SiO2 on (001)-oriented Si, Si dangling bond (backed by three Si, a model of the Pb1 centre) with As in place of the Si (charge 0; 0.5 Å into the Si from the interface; nearest its centre are As at 0.0 Å, Si at 2.4 Å and Si at 2.4 Å) in a stack | PBEsol on HSE06 geometries (remark: atoms' shifts narrowly missed their lab check; one small model of the interface) | defect-induced O 1s core-level binding-energy shift without final-state effects, for an individual atom 3.6 Å from the defect centre -0.02 eV | defect-induced O 1s core-level binding-energy shift without final-state effects, for an individual atom 3.7 Å from the defect centre -0.01 eV | initial-state contribution to the defect-induced Si 2p binding-energy shift ΔE_B, averaged over 2 atoms at a distance of 3.8 Å from the defect center -0.02 eV | initial-state contribution to the defect-induced Si 2p binding-energy shift ΔE_B, averaged over 3 atoms at a distance of 3.9 Å from the defect center -0.01 eV | defect-induced Si 2p core-level binding-energy shift without final-state effects, for an individual atom 4.0 Å from the defect centre 0.02 eV | defect-induced Si 2p core-level binding-energy shift without final-state effects, for an individual atom 4.1 Å from the defect centre 0.03 eV
amorphous HfO2 film on amorphous InGa3Zn2O8, O vacancy with added N (charge +5; 0.3 Å into the amorphous HfO2 from the interface; nearest its centre are N at 0.0 Å, O at 1.2 Å and O at 1.3 Å) in a stack | PBEsol on HSE06 geometries (remark: atoms' shifts narrowly missed their lab check; one small model of the interface; includes a wider rearrangement of the stack; atoms move off their sites) | defect-induced O 1s core-level binding-energy shift without final-state effects, for an individual atom 1.2 Å from the defect centre 4.02 eV | defect-induced O 1s core-level binding-energy shift without final-state effects, for an individual atom 1.3 Å from the defect centre 3.35 eV | defect-induced Hf 4f core-level binding-energy shift without final-state effects, for an individual atom 2.3 Å from the defect centre 0.56 eV | defect-induced chemical shift of the oxygen 1s binding energy (initial state, one atom, 3rd highest value among 3 environments at 2.8 Å from the defect centre) 0.12 eV | initial-state O 1s core-level shift (CLS) in binding energy due to the defect for a single atom at 2.8 Å from its centre (2nd highest in value of 3 inequivalent sites there) 0.55 eV | defect-induced chemical shift of the oxygen 1s binding energy (initial state, one atom, highest value among 3 environments at 2.8 Å from the defect centre) 0.88 eV
amorphous Hf0.5Zr0.5O2 film on amorphous SiO2, interstitial H (charge +1; 1.7 Å into the amorphous SiO2 from the interface; nearest its centre are H at 0.0 Å, O at 1.0 Å and Si at 2.3 Å) in a stack | PBEsol on HSE06 geometries (remark: atoms' shifts narrowly missed their lab check; one small model of the interface) | defect-induced O 1s core-level binding-energy shift without final-state effects, for an individual atom 1.0 Å from the defect centre 2.40 eV | defect-induced Si 2p core-level binding-energy shift without final-state effects, for an individual atom 2.3 Å from the defect centre 0.90 eV | defect-induced O 1s core-level binding-energy shift without final-state effects, for an individual atom 2.3 Å from the defect centre 0.62 eV | defect-induced O 1s core-level binding-energy shift without final-state effects, for an individual atom 2.4 Å from the defect centre 0.54 eV | defect-induced O 1s core-level binding-energy shift without final-state effects, for an individual atom 2.7 Å from the defect centre 0.65 eV | defect-induced O 1s core-level binding-energy shift without final-state effects, for an individual atom 2.8 Å from the defect centre 0.36 eV
GeO2/Ge(001) (model 2), O dangling bond (backed by one Ge) (charge -1; 4.4 Å into the amorphous GeO2 from the interface; nearest its centre are O at 0.0 Å, Ge at 1.7 Å and Ge at 1.9 Å) in a stack | PBEsol on HSE06 geometries (remark: atoms' shifts narrowly missed their lab check; one small model of the interface) | defect-induced O 1s core-level binding-energy shift without final-state effects, for an individual atom 3.6 Å from the defect centre -1.36 eV | defect-induced Ge 2p BE shift without final-state effects (one atom 3.6 Å from the defect center, lower signed value of the 2 site types there) -0.43 eV | defect-induced ΔE_B(Ge 2p) (initial state, one atom 3.6 Å from the defect center, higher of 2 distinct values there) -0.34 eV
amorphous Al2O3 film on amorphous SiO2, O vacancy (charge +2; 2.9 Å into the amorphous SiO2 from the interface; nearest its centre are O at 2.3 Å, Si at 2.4 Å and O at 2.5 Å) in a stack | PBEsol on HSE06 geometries (remark: atoms' shifts narrowly missed their lab check; one small model of the interface) | defect-induced O 1s core-level binding-energy shift without final-state effects, for an individual atom 2.9 Å from the defect centre 1.14 eV | defect-induced O 1s core-level binding-energy shift without final-state effects, for an individual atom 3.2 Å from the defect centre 1.56 eV | defect-induced O 1s core-level binding-energy shift without final-state effects, for an individual atom 3.5 Å from the defect centre 1.02 eV | defect-induced O 1s BE shift without final-state effects (one atom 3.6 Å from the defect center, lower signed value of the 2 site types there) 1.83 eV | defect-induced ΔE_B(O 1s) (initial state, one atom 3.6 Å from the defect center, higher of 2 distinct values there) 3.47 eV | defect-induced O 1s core-level binding-energy shift without final-state effects, for an individual atom 3.7 Å from the defect centre 1.14 eV
monoclinic HfO2(001) film on an amorphous SiO2 substrate, O vacancy with added N (charge +3; 0.6 Å into the amorphous SiO2 from the interface; nearest its centre are N at 0.0 Å, O at 1.2 Å and Si at 1.9 Å) in a stack | PBEsol on HSE06 geometries (remark: atoms' shifts narrowly missed their lab check; one small model of the interface; includes a wider rearrangement of the stack; atoms move off their sites; the atoms were relaxed in a higher electronic state) | defect-induced O 1s core-level binding-energy shift without final-state effects, for an individual atom 2.8 Å from the defect centre 1.16 eV | defect-induced O 1s BE shift without final-state effects (one atom 3.0 Å from the defect center, lower signed value of the 2 site types there) 1.05 eV | defect-induced ΔE_B(O 1s) (initial state, one atom 3.0 Å from the defect center, higher of 2 distinct values there) 1.21 eV | defect-induced O 1s core-level binding-energy shift without final-state effects, for an individual atom 3.1 Å from the defect centre 1.17 eV | defect-induced O 1s BE shift without final-state effects (one atom 3.2 Å from the defect center, lower signed value of the 2 site types there) 1.06 eV | defect-induced ΔE_B(O 1s) (initial state, one atom 3.2 Å from the defect center, higher of 2 distinct values there) 1.50 eV
orthorhombic Hf0.5Zr0.5O2 sandwiched between two TiN(111) electrodes with 5.6 extra O/nm², interstitial F (2.1 Å into the orthorhombic Hf0.5Zr0.5O2 from the electrode's outer plane that the polarization points away from; nearest its centre are F at 0.0 Å, Ti at 2.1 Å and Zr at 2.1 Å) in a stack | PBEsol on r2SCAN geometries (remark: atoms' shifts narrowly missed their lab check; one small model of the interface; the oxide has a head-to-head domain wall) | defect-induced O 1s core-level binding-energy shift without final-state effects, for an individual atom 2.5 Å from the defect centre -0.28 eV | defect-induced O 1s core-level binding-energy shift without final-state effects, for an individual atom 2.6 Å from the defect centre -0.07 eV | defect-induced O 1s core-level binding-energy shift without final-state effects, for an individual atom 2.7 Å from the defect centre -0.13 eV | defect-induced O 1s core-level binding-energy shift without final-state effects, for an individual atom 3.0 Å from the defect centre -0.16 eV | defect-induced O 1s core-level binding-energy shift without final-state effects, for an individual atom 3.2 Å from the defect centre -0.09 eV | defect-induced Zr 3d core-level binding-energy shift without final-state effects, for an individual atom 3.3 Å from the defect centre 0.00 eV
amorphous Al2O3 film on amorphous InGaZnO4, O vacancy (charge +2; 0.2 Å into the amorphous InGaZnO4 from the interface; nearest its centre are O at 1.7 Å, Al at 2.1 Å and Zn at 2.3 Å) in a stack | PBEsol on HSE06 geometries (remark: atoms' shifts narrowly missed their lab check; one small model of the interface; includes a wider rearrangement of the stack) | defect-induced O 1s core-level binding-energy shift without final-state effects, for an individual atom 3.4 Å from the defect centre 0.60 eV | defect-induced Zn 2p core-level binding-energy shift without final-state effects, for an individual atom 3.4 Å from the defect centre 0.27 eV | defect-induced O 1s core-level binding-energy shift without final-state effects, for an individual atom 3.5 Å from the defect centre 0.42 eV | defect-induced O 1s core-level binding-energy shift without final-state effects, for an individual atom 3.7 Å from the defect centre 0.63 eV
SiO2 on Si0.75Ge0.25(110) pseudomorphic to Si, O vacancy (charge 0; 0.6 Å into the amorphous SiO2 from the interface; nearest its centre are Si at 1.2 Å, Si at 1.3 Å and O at 2.3 Å) in a stack | PBEsol on HSE06 geometries (remark: atoms' shifts narrowly missed their lab check; one small model of the interface) | defect-induced O 1s core-level binding-energy shift without final-state effects, for an individual atom 3.6 Å from the defect centre -0.05 eV | initial-state contribution to the defect-induced O 1s binding-energy shift ΔE_B, averaged over 2 atoms at a distance of 3.7 Å from the defect center 0.01 eV | defect-induced O 1s core-level binding-energy shift without final-state effects, for an individual atom 3.9 Å from the defect centre 0.00 eV | defect-induced Si 2p core-level binding-energy shift without final-state effects, for an individual atom 4.0 Å from the defect centre 0.02 eV
SiO2/4H-SiC(11-20) interface, O vacancy (charge +2; 1.7 Å into the amorphous SiO2 from the interface; nearest its centre are H at 0.9 Å, Si at 1.7 Å and O at 2.3 Å) in a stack | PBEsol on HSE06 geometries (remark: atoms' shifts narrowly missed their lab check; one small model of the interface; a bond of the stack has broken) | defect-induced ΔE_B(O 1s) (initial state, one atom 3.3 Å from the defect center, higher of 2 distinct values there) 0.99 eV | defect-induced Si 2p core-level binding-energy shift without final-state effects, for an individual atom 3.5 Å from the defect centre 0.53 eV | defect-induced O 1s BE shift without final-state effects (one atom 3.5 Å from the defect center, lower signed value of the 2 site types there) 0.54 eV | defect-induced ΔE_B(O 1s) (initial state, one atom 3.5 Å from the defect center, higher of 2 distinct values there) 0.85 eV
amorphous Al2O3 film on amorphous In3GaZn2O8, O vacancy with added N (charge -1; 6.8 Å into the amorphous In3GaZn2O8 from the interface; nearest its centre are N at 0.0 Å, In at 2.1 Å and In at 2.1 Å) in a stack | PBEsol on HSE06 geometries (remark: atoms' shifts narrowly missed their lab check; one small model of the interface; includes a wider rearrangement of the stack) | defect-induced O 1s BE shift without final-state effects (one atom 3.1 Å from the defect center, lower signed value of the 2 site types there) -0.13 eV | defect-induced ΔE_B(O 1s) (initial state, one atom 3.1 Å from the defect center, higher of 2 distinct values there) -0.07 eV | defect-induced O 1s core-level binding-energy shift without final-state effects, for an individual atom 3.2 Å from the defect centre -0.25 eV | defect-induced O 1s BE shift without final-state effects (one atom 3.3 Å from the defect center, lower signed value of the 2 site types there) -0.15 eV | defect-induced O 1s BE shift without final-state effects (mean of 2 atoms 3.3 Å from the defect center, higher signed value of the 2 site types there) 0.04 eV | defect-induced Zn 2p core-level binding-energy shift without final-state effects, for an individual atom 3.3 Å from the defect centre -0.08 eV
HfO2 on (001)-oriented Ge, Ge dangling bond (backed by three Ge) with added F (charge 0; 0.1 Å into the amorphous HfO2 from the interface; nearest its centre are F at 0.9 Å, Ge at 0.9 Å and Ge at 2.6 Å) in a stack | PBEsol on HSE06 geometries (remark: atoms' shifts narrowly missed their lab check; one small model of the interface; includes a wider rearrangement of the stack; atoms move off their sites) | defect-induced O 1s BE shift without final-state effects (one atom 3.9 Å from the defect center, lower signed value of the 2 site types there) 0.12 eV | defect-induced ΔE_B(O 1s) (initial state, one atom 3.9 Å from the defect center, higher of 2 distinct values there) 0.22 eV | defect-induced Ge 2p core-level binding-energy shift without final-state effects, for an individual atom 4.0 Å from the defect centre -0.17 eV | defect-induced Hf 4f core-level binding-energy shift without final-state effects, for an individual atom 4.1 Å from the defect centre 0.27 eV | defect-induced O 1s core-level binding-energy shift without final-state effects, for an individual atom 4.2 Å from the defect centre 0.08 eV | defect-induced Ge 2p core-level binding-energy shift without final-state effects, for an individual atom 4.2 Å from the defect centre -0.65 eV
Al2O3 film on the As-terminated In0.5Ga0.5As(001) substrate, regular As-As bond with added F (charge -1; 0.2 Å into the In0.5Ga0.5As from the interface; nearest its centre are F at 2.2 Å, Ga at 3.1 Å and Al at 3.3 Å) in a stack | PBEsol on HSE06 geometries (remark: atoms' shifts narrowly missed their lab check; one small model of the interface; the alloy is an ordered stand-in; the passivant doesn't stay bonded at the defect) | defect-induced O 1s core-level binding-energy shift without final-state effects, for an individual atom 4.9 Å from the defect centre -0.93 eV | defect-induced O 1s core-level binding-energy shift without final-state effects, for an individual atom 5.0 Å from the defect centre -0.82 eV | defect-induced As 3d core-level binding-energy shift without final-state effects, for an individual atom 5.0 Å from the defect centre 0.74 eV | defect-induced As 3d core-level binding-energy shift without final-state effects, for an individual atom 5.1 Å from the defect centre -0.14 eV | defect-induced O 1s core-level binding-energy shift without final-state effects, for an individual atom 5.3 Å from the defect centre -1.09 eV | defect-induced In 3d core-level binding-energy shift without final-state effects, for an individual atom 6.1 Å from the defect centre -0.12 eV
HfO2 on SiO2/Si(001), Si dangling bond (backed by two Si and one O) with Al in place of the Si (charge 0; 0.7 Å into the Si from the Si/SiO2 interface at the channel's upper face; nearest its centre are Al at 0.0 Å, O at 1.7 Å and Si at 2.4 Å) in a stack | PBEsol on HSE06 geometries (remark: atoms' shifts narrowly missed their lab check; one small model of the interface) | defect-induced O 1s core-level binding-energy shift without final-state effects, for an individual atom 1.7 Å from the defect centre -0.59 eV | initial-state contribution to the defect-induced Si 2p binding-energy shift ΔE_B, averaged over 2 atoms at a distance of 2.4 Å from the defect center -0.15 eV | defect-induced O 1s core-level binding-energy shift without final-state effects, for an individual atom 3.0 Å from the defect centre 0.28 eV | defect-induced Si 2p core-level binding-energy shift without final-state effects, for an individual atom 3.1 Å from the defect centre -0.27 eV | defect-induced O 1s core-level binding-energy shift without final-state effects, for an individual atom 3.4 Å from the defect centre 0.13 eV | defect-induced Si 2p core-level binding-energy shift without final-state effects, for an individual atom 3.4 Å from the defect centre 0.08 eV
amorphous ZrO2 film on amorphous SiO2, O vacancy (charge +2; 3.1 Å into the amorphous SiO2 from the interface; nearest its centre are O at 1.3 Å, O at 2.1 Å and Si at 2.2 Å) in a stack | PBEsol on HSE06 geometries (remark: atoms' shifts narrowly missed their lab check; one small model of the interface) | defect-induced O 1s core-level binding-energy shift without final-state effects, for an individual atom 1.3 Å from the defect centre 0.24 eV | defect-induced O 1s core-level binding-energy shift without final-state effects, for an individual atom 2.1 Å from the defect centre 1.93 eV | defect-induced Si 2p BE shift without final-state effects (one atom 2.2 Å from the defect center, lower signed value of the 2 site types there) 0.26 eV | defect-induced ΔE_B(Si 2p) (initial state, one atom 2.2 Å from the defect center, higher of 2 distinct values there) 1.86 eV | defect-induced O 1s core-level binding-energy shift without final-state effects, for an individual atom 2.5 Å from the defect centre 1.87 eV | defect-induced O 1s core-level binding-energy shift without final-state effects, for an individual atom 2.7 Å from the defect centre 0.32 eV
o-Hf0.5Zr0.5O2(100) on a-Al2O3, interstitial O (charge +2; spin moment 2 μB; 0.6 Å into the amorphous Al2O3 from the interface; nearest its centre are O at 0.0 Å, O at 1.2 Å and O at 2.2 Å) in a stack | PBEsol on HSE06 geometries (remark: atoms' shifts narrowly missed their lab check; one small model of the interface; the alloy is an ordered stand-in; a lower structure may be missing) | defect-induced O 1s core-level binding-energy shift without final-state effects, for an individual atom 1.2 Å from the defect centre 5.35 eV | defect-induced O 1s core-level binding-energy shift without final-state effects, for an individual atom 2.2 Å from the defect centre 0.73 eV | defect-induced Al 2p core-level binding-energy shift without final-state effects, for an individual atom 2.2 Å from the defect centre 0.44 eV | defect-induced O 1s core-level binding-energy shift without final-state effects, for an individual atom 2.4 Å from the defect centre 0.53 eV | defect-induced O 1s core-level binding-energy shift without final-state effects, for an individual atom 2.5 Å from the defect centre 0.24 eV | defect-induced O 1s core-level binding-energy shift without final-state effects, for an individual atom 2.6 Å from the defect centre 0.34 eV
amorphous HfO2 film on amorphous InGaZn4O7, O vacancy with added 2 H (charge +4; 0.5 Å into the amorphous InGaZn4O7 from the interface; nearest its centre are H at 0.6 Å, O at 1.0 Å and H at 1.5 Å) in a stack | PBEsol on HSE06 geometries (remark: atoms' shifts narrowly missed their lab check; one small model of the interface; includes a wider rearrangement of the stack; an unsure alignment; atoms move off their sites; the passivant doesn't stay bonded at the defect; the defect has rebonded away from its first site) | defect-induced O 1s core-level binding-energy shift without final-state effects, for an individual atom 3.0 Å from the defect centre 0.15 eV | defect-induced Zn 2p core-level binding-energy shift without final-state effects, for an individual atom 3.0 Å from the defect centre 0.44 eV | defect-induced Hf 4f core-level binding-energy shift without final-state effects, for an individual atom 3.0 Å from the defect centre 0.55 eV | defect-induced Zn 2p core-level binding-energy shift without final-state effects, for an individual atom 3.1 Å from the defect centre 0.51 eV | defect-induced O 1s core-level binding-energy shift without final-state effects, for an individual atom 3.1 Å from the defect centre 0.10 eV | defect-induced O 1s core-level binding-energy shift without final-state effects, for an individual atom 3.2 Å from the defect centre 0.47 eV
amorphous Al2O3 on β-Ga2O3(-201), O vacancy (charge +2; 4.4 Å into the amorphous Al2O3 from the interface; nearest its centre are Al at 2.1 Å, Al at 2.2 Å and Al at 2.2 Å) in a stack | PBEsol on HSE06 geometries (remark: atoms' shifts narrowly missed their lab check; one small model of the interface; the glass has partly ordered) | defect-induced O 1s BE shift without final-state effects (one atom 3.4 Å from the defect center, lower signed value of the 2 site types there) 0.59 eV | defect-induced ΔE_B(O 1s) (initial state, one atom 3.4 Å from the defect center, higher of 2 distinct values there) 0.65 eV | defect-induced Al 2p BE shift without final-state effects (one atom 3.6 Å from the defect center, lower signed value of the 2 site types there) 0.48 eV | defect-induced ΔE_B(Al 2p) (initial state, one atom 3.6 Å from the defect center, higher of 2 distinct values there) 0.66 eV | defect-induced O 1s core-level binding-energy shift without final-state effects, for an individual atom 3.8 Å from the defect centre 0.54 eV